Calculated properties

According to DD-PBE0 on HSE06 geometries, the point defect F(i) in InGaZnO4 (P2/m) (Ga and Zn ordered in rows, charge +2, spin 3/2, about Cs symmetry, nucleus: In with 6 O at 2.14 to 2.25 Å, 6.61 Å from the atom with the most spin, mean of 2 alike) (remark: the sign means little, as η is near 1) has an e²Qq/h of ¹¹⁵In of 145 MHz.